Computed values

TiO2 in the rutile structure with Ga on 2 of the Ti sites and 1 O site left vacant in 8 formula units, (101) film with in-plane lattice fixed to MoO2, most favorable arrangement found, P1 symmetry, in the ideal rutile frame, one domain, fixed-cell response at 0 K
functional: PBEsol
remark: the same calculation in r2SCAN+rVV10 missed its lab check; for one orientation of the dopants; undoped rutile TiO2 comes out much too soft
static relative permittivity ε_r (lowest principal value): 47.6
intermediate principal static dielectric constant: 56.6
ε_static (largest eigenvalue): 107

reduced-density amorphous InGaZnO4 (ρ = 4.75 g cm⁻³), O atom (bonded to 2 In, 1 Ga and 1 Zn; 3.32 Å from the defect) at interstitial H (charge -1; as a hydroxyl; nearest metals Zn at 2.6 Å, In at 2.7 Å, Ga at 2.7 Å, Zn at 2.8 Å and Ga at 2.9 Å)
functional: r2SCAN
remark: such values missed their lab check; a learned potential made the glass; metals trap two of the electrons, and in HSE06 such forms are almost never as stable as charge +1; includes a lasting rearrangement of the glass
oxygen-17 quadrupolar coupling C_Q: -2.21 MHz
η (EFG): 0.59

BiScO3 crystallized in a perovskite lattice, fully relaxed, R3c, pseudocubic setting, a ≤ b ≤ c
functional: r2SCAN+rVV10
remark: not checked against measurements
avg. Sc polar shift ∥ a: 0.165 Å
polar displacement parallel to b averaged over scandium sites: 0.165 Å
polar displacement parallel to c averaged over scandium sites: 0.165 Å

cyclo[CH2CH2CH2CH2CHCH]* on Ir(211)
functional: rev-vdW-DF2
nearest-neighbour C_ads–Ir_surf distance: 2.13 Å
nearest-neighbour H_ads–Ir_surf distance: 1.91 Å
C–H bond length in the adsorbate: 1.17 Å
length of the longest C-C bond within the adsorbed species: 1.53 Å

gas-phase fragmentation reaction [ZrCl4(CO)]⁺ → [CO]⁺ + ZrCl4
functional: ωB97M-V//ωB97X-D3(BJ)
remark: not checked against measurements
dissociation energy (T = 0 K): 3.86 eV

gas-phase dissociative ionization e⁻ + SnMe3(dmae) → SnMe3⁺ + dmae + 2 e⁻, dmae: 2-dimethylaminoethoxo
functional: B2GP-PLYP-D3(BJ)//ωB97X-D3(BJ)
remark: not checked against measurements
thermochemical threshold at 0 K: 10.02 eV

In-Ga-Zn oxide (amorphous, 5:1:6 metal atomic ratio), O atom (neighbours Zn at 2.00 Å (which has 4 O), In at 2.08 Å (5 O), Zn at 2.10 Å (4 O), In at 2.13 Å (6 O); 3.52 Å from the defect) at interstitial H (charge -1; as H on metal; nearest metals Zn at 1.7 Å, In at 2.0 Å, In at 2.6 Å, Zn at 3.0 Å and Ga at 3.1 Å)
functional: HSE06 ΔSCF on r2SCAN geometries
remark: not checked against measurements; a learned potential made the glass; usually not the lowest form at this charge; without the cell's charged background, about 0.2 eV higher per unit of positive charge
core-electron binding energy shift ΔCEBE of O 1s from the O mean in the defect-free film: 0.30 eV

amorphous indium gallium oxide with an atomic In:Ga ratio of 1:5, O vacancy (charge +1; the missing O was bonded to 1 In and 2 Ga; nearest metals Ga at 1.8 Å, In at 2.0 Å, Ga at 2.5 Å, Ga at 3.4 Å and Ga at 3.5 Å)
functional: HSE06 on r2SCAN geometries
remark: not checked against measurements; a learned potential made the glass
overall ESR hyperfine broadening from In, Ga and H nuclei (standard deviation σ): 427.9 mT
rms width of the whole ESR spectrum from In, Ga and H hyperfine coupling with the dominant nucleus omitted: 21.5 mT
unpaired-spin participation ratio relative to the cell size (about 180 atoms): 0.033

In-Ga-Zn oxide (amorphous, 4:1:1 metal atomic ratio), Ga atom (bonded to 6 O; 3.25 Å from the defect) at interstitial H (charge -1; as H on metal; nearest metals In at 1.7 Å, In at 2.1 Å, In at 3.1 Å, Ga at 3.2 Å and Ga at 3.4 Å)
functional: r2SCAN
remark: such values missed their lab check; a learned potential made the glass; usually not the lowest form at this charge; the sign means little, as η is near 1
⁷¹Ga C_Q: -11.4 MHz
η (EFG): 0.90

Mo(CO)6 adsorbed on amorphous HfO2 with 6.7 OH per nm², coverage 0.84 per nm², intact
functional: rev-vdW-DF2//r2SCAN+rVV10
remark: not checked against measurements; one small patch, and a learned potential made the glass
E_ads (negative for stable adsorption): -0.57 eV

uncovered Ru(0001) compared with a SiOCH surrogate, methylated amorphous SiO2 carrying 2.8 Si-bound CH3 and 1.4 OH per nm², initial uptake of bis(acetylacetonato)dicarbonylruthenium after the inhibitor (dimethylamino)trimethylsilane (100 Pa; a layer with a one-molecule gap in each cell wherever it stays, which leaves SiOCH with none), precursor partial pressure 10 Pa
functional: transition-state theory on optB88-vdW//r2SCAN+rVV10 (no better than guessing on published processes)
remark: r2SCAN+rVV10 missed its lab check on sticking probabilities; first steps on ideal surfaces, not a film's selectivity; one patch of a glass that a learned potential made; the limits are for a further step that takes 1 s or no time; the slab may have a lower form; this approach missed its lab check on selectivity; uptake on Ru(0001) may be too high
lower limit of log_10[R_uptake(Ru(0001))/R_uptake(SiOCH)] at 150 °C: 6.4
upper limit of the log10 uptake-rate ratio Ru(0001)/SiOCH at 150 °C: 9.2

dissociative (e,2e) reaction of gas-phase VCl3I leading to neutral VCl2I and the Cl⁺ ion
functional: ωB97M-V//ωB97X-D3(BJ)
remark: not checked against measurements
thermochemical threshold at 0 K: 15.85 eV

dissociation of Al(CH3CH(CH2)CH3)(Me-amd)* into Al(Me-amd)* and CH3CH(CH2)CH3* on Al/Ni-terminated NiAl(110), Me-amd: N,N'-dimethylacetamidinate
functional: optB88-vdW//rev-vdW-DF2
remark: this method puts whole depositions too far uphill
reaction energy for separately adsorbed reactants and products: 0.80 eV

one bismuth atom on an unsupported, defect-free monolayer of 1T-SnS2, adsorption minimum, periodically repeated 48-atom sheet
functional: HSE06+rVV10 on r2SCAN+rVV10 geometries
remark: the spin state depends on the k-mesh
E_HOMO − E_vac (atom side): -5.30 eV
energy of the lowest unoccupied state referenced to the atom-side vacuum level: -5.03 eV

zinc-blende SiGe (F-43m), B on Ge's site next to a vacancy of Si, an ordered alloy, in its lowest form at each charge
functional: DD-r2SCAN
remark: the spin is unsure; not checked against measurements
charge-state transition level (0/1-) referenced to the VBM: 0.38 eV
∂(ε(0/-1) − E_VBM)/∂P: -3 meV/GPa
shift per unit pressure of the (0/-1) trap depth measured from the conduction band edge, E_C − E_T: -13 meV/GPa

amorphous SiO2 with 4.1 OH per nm², band of the O-H stretch of OH bonded to Si (2 modes per cell) at the reacting site before the step O-H* + Si2Cl6 → O-Si(SiCl3)Cl2* + HCl (SiCl3 = trichlorosilyl), 1.5 nm² cell
functional: r2SCAN+rVV10
remark: one small patch, and a learned potential made the glass
average length of the stretching bonds: 0.959 Å
longitudinal interatomic force constant (Cartesian IFC) of the bond: 50.8 eV/Å²

β-Si3N4(0001) with 6.0 NH2 and 6.0 NH per nm², Hf atom (in ClH7HfN3Si; bonded to 3 N, and to 4 N of the surface) of the adsorbed product of the step Hf-N-H* + SiH2Cl2 → Hf-N-SiH2Cl* + HCl (earlier: HfCl4 binds at N-H and loses Cl as HCl, then NH3 replaces the grafted group's Cl with NH2, releasing HCl (three times)), coverage 0.67 per nm²
functional: r2SCAN ΔSCF on r2SCAN+rVV10 geometries
remark: not checked against measurements; the product may have lower forms; less sure for a transition metal in a compound
Hf 4f7/2 binding energy shift relative to Hf bonded to 4 Cl in gas-phase HfCl4: -4.92 eV
initial-state contribution to the hafnium 4f7/2 chemical shift from hafnium with 4 bonded chlorine neighbours in HfCl4 vapour: -3.69 eV
electronic relaxation part of the hafnium 4f7/2 XPS shift, referenced to Hf attached to 4 Cl in HfCl4 vapour: -1.23 eV

amorphous indium zinc oxide with an atomic In:Zn ratio of 1:2, In atom (neighbours O at 2.09, 2.09, 2.10 and 2.19 Å; nearest metal Zn at 2.99 Å; 2.03 Å from the defect) with the most spin in its sphere at an O vacancy (charge +1; the missing O was bonded to 2 In and 2 Zn; nearest metals In at 2.0 Å, Zn at 2.1 Å, In at 2.2 Å, Zn at 2.9 Å and Zn at 3.5 Å)
functional: HSE06 on r2SCAN geometries
remark: not checked against measurements; a learned potential made the glass; it may ionize in a larger cell; this method's Ga and In couplings were 30 to 70% too small in two measured radicals; the isotropic part lacks core polarization; this form is never the stable one in HSE06
¹¹⁵In hyperfine tensor average (A_xx + A_yy + A_zz)/3: 1320 MHz
weakest principal hyperfine coupling to the indium-115 nucleus: 1272 MHz
principal value of A(¹¹⁵In) with the second-largest magnitude: 1273 MHz
¹¹⁵In hyperfine coupling tensor principal component (largest in magnitude): 1416 MHz

gas-phase reaction SbPhCl2 → SbCl2 + Ph
functional: ωB97M(2)//PBE0-D3(BJ)
remark: not checked against measurements
bond strength as the dissociation enthalpy at T = 298 K: 294.7 kJ/mol

Si(100)-(2×1):H with one H per dimer atom, tetrakis(dimethylamido)hafnium adsorbed on a full inhibitor layer of butylphosphonic acid (bound by BuPO3H2 + H* → PC4H10O3* + H2; 5.1 per nm²), in-plane cell area 1.18 nm²
functional: transition-state theory on rev-vdW-DF2//r2SCAN+rVV10
remark: not checked against measurements; with estimated vibrations
log10 of the molecular desorption rate constant in s⁻¹ at 150 °C: 11.8

manganese atom replacing aluminum at the Σ3 [1-10](111) symmetric tilt grain boundary in RuAl of CsCl type, most favorable segregation site, 1 solute per 0.62 nm²
functional: r2SCAN
minimum Mn-Ru distance from the solute: 2.54 Å
minimum Mn-Al distance from the solute: 3.06 Å
Bader charge of the manganese solute: 0.72 e
Hirshfeld magnetic moment of the Mn solute: 3.21 Bohr magnetons
V_Voronoi of the Mn solute: 14.4 Å3

tetragonal (P42/nmc) Hf0.5Zr0.5O2 with Al on 12.5% of the cation sites and compensating vacancies on 3.12% of the O sites, clamped to the polar phase's (001) plane at -2% biaxial strain, in its own lowest orientation, one quasi-random Hf14Zr14Al4O62 cell
functional: PBEsol
remark: not checked against measurements; the tetragonal cell is distorted, and is tetragonal only on average
shortest pseudocubic lattice parameter: 4.895 Å
intermediate axis length of the pseudocubic unit cell: 5.113 Å
longest edge of the pseudocubic cell: 5.162 Å

reaction SiC* → C* + Si* on Si-terminated CoSi2(111)
functional: rev-vdW-DF2
remark: this method missed its lab check
activation energy (E_a) relative to the adsorbed reactant state: 1.02 eV

Be1 Pd3 (Cmcm), structure optimized with r2SCAN, axes chosen so that b > c > a
functional: r2SCAN
ballistic conductance per unit area across the (111) plane: 0.686 ×10¹⁵ S/m²

amorphous In-Ga-Zn oxide (In:Ga:Zn = 2:1:3), Zn atom (bonded to 4 O at 1.92 to 2.07 Å) (the 3rd highest in coupling of 3 such), defect-free, quenched sample 2
functional: HSE06 on r2SCAN geometries
remark: such values missed their lab check; a learned potential made the glass
zinc-67 quadrupolar coupling C_Q: 16.3 MHz

the gas-phase dissociative ionization e⁻ + SnMe3(OMe) → SnMe2(OMe)⁺ + CH3 + 2 e⁻
functional: PBE0-D3(BJ)//ωB97X-D3(BJ)
remark: not checked against measurements
thermochemical threshold at 0 K: 9.34 eV

gaseous RuH2(CO)4, name: tetracarbonyldihydridoruthenium
functional: ωB97X-D3(BJ)
maximum C-Ru-H angle: 172 °
bond angle ∠(H–Ru–H): 83 °

the reaction SiHOCH(CH3)2* → CH3CH(CH3)O* + SiH* on Si-terminated C49-TiSi2(021) (axes a < c < b)
functional: harmonic transition-state theory on r2SCAN+rVV10//rev-vdW-DF2
remark: the same calculation in rev-vdW-DF2 missed its lab check on barriers
base-10 logarithm of the per-site reverse rate constant in s⁻¹ at 300 °C and unit coverages: 3.3

gaseous TaHCl2, name: dichlorohydridotantalum
functional: PBE0-D3(BJ)//ωB97X-D3(BJ)
remark: not checked against measurements
vertical ionization energy: 8.10 eV
adiabatic ionisation energy: 7.81 eV
electron affinity (vertical): 0.88 eV

surface reaction cyclo[CCH2CH2CH(O)CHCH2CH2CH](ads) → cyclo[CCH(O)CH2CH2CCHCH2CH2](ads) + H(ads) on Ru(0001)
functional: harmonic transition-state theory on RPBE//rev-vdW-DF2
log10 k_fwd (s⁻¹) at 200 °C: 10.6
log10 k_fwd (s⁻¹) at 300 °C: 11.1
log10 k_fwd (s⁻¹) at 400 °C: 11.4
base-10 logarithm of the per-site reverse rate constant in s⁻¹ at 300 °C and unit coverages: 9.2

an isolated pair of neutral H and I atoms, lowest electronic state found, the interaction energy over the bare nuclei's repulsion
functional: scalar-relativistic r2SCAN
remark: not checked against measurements
Coulomb screening factor for atoms 0.05 Å apart: 0.646
Coulomb screening factor for atoms 0.07 Å apart: 0.564
Coulomb screening factor for atoms 0.1 Å apart: 0.467
Coulomb screening factor for atoms 0.125 Å apart: 0.404
Coulomb screening factor for atoms 0.15 Å apart: 0.355
Coulomb screening factor for atoms 0.2 Å apart: 0.283

SiCl2CH3 surface species on a TaSi2(10-12) slab with silicon termination
functional: r2SCAN+rVV10//rev-vdW-DF2
remark: the same calculation in rev-vdW-DF2 missed its lab check
formation energy relative to CH4(g), SiH4(g), HCl(g) and H2(g): -2.30 eV